Simulation summary

Calculations on Ge₃Se₂I₂ [C2/m] with r²SCAN+rVV10 yield a hole density-of-states effective mass of 0.38 m_0, a Nv at 300 K of 5.9e+18 cm⁻³ and an energy separation ΔE to the next valence band of 0.66 eV.